## AlBAs2 (space group #160)
PBEsol on HSE06 bands + SOC results
μ_h (⊥ c, 300 K): 856.8 cm²/(V s)
c-axis hole mobility at 300 K: 196.6 cm²/(V s)
mean mobility of holes parallel to the strained plane at 300 K: 856.8 cm²/(V s)
hole mobility perpendicular to the strained plane at 300 K: 196.6 cm²/(V s)

## B2NP (space group P-4m2)
PBEsol on HSE06 bands + SOC results
μ_h (⊥ c, 300 K): 263.2 cm²/(V s)
c-axis hole mobility at 300 K: 190.0 cm²/(V s)
mean mobility of holes parallel to the strained plane at 300 K: 263.2 cm²/(V s)
hole mobility perpendicular to the strained plane at 300 K: 190.0 cm²/(V s)